Simulation summary

crystal; system; functional; remark; ¹¹⁵In NQCC (C_Q) [MHz]; EFG asymmetry parameter η
non-crystalline In-Ga oxide of metal composition In:Ga = 3:1; "In atom (bonded to 5 O; 3.99 Å from the defect) at interstitial H (charge -1; as H on metal; nearest metals In at 2.0 Å, In at 2.1 Å, In at 2.1 Å, In at 2.4 Å and In at 4.0 Å)"; DFT (r2SCAN); "such values missed their lab check, which had only other elements; a learned potential made the glass; usually not the lowest form at this charge"; -190; 0.83
amorphous oxide with a metal composition of In:Ga:Zn = 4:1:1; "In atom (bonded to 5 O; 3.96 Å from the defect) at interstitial H (charge -1; as a hydroxyl; nearest metals In at 2.5 Å, In at 2.7 Å, In at 2.8 Å, In at 3.2 Å and In at 3.3 Å)"; DFT (r2SCAN); "such values missed their lab check, which had only other elements; a learned potential made the glass; metals trap two of the electrons, and in HSE06 such forms are almost never as stable as charge +1; includes a lasting rearrangement of the glass"; -309; 0.77